When a vacant O site with SH introduced, near the interface of amorphous Al2O3 on amorphous InGaZnO4 (0.6 Å into the amorphous Al2O3 from interface 1) is calculated with HISS (remark: one site in one model; a lower structure may be missing; the passivant doesn't stay bonded at the defect; not checked against measurements), the binding energy (positive if bound) relative to a free SH radical (charge +2 before and after) is -0.84 eV and the binding energy (positive if bound) relative to a free SH radical (Fermi level at mid-gap of amorphous InGaZnO4) is 0.42 eV.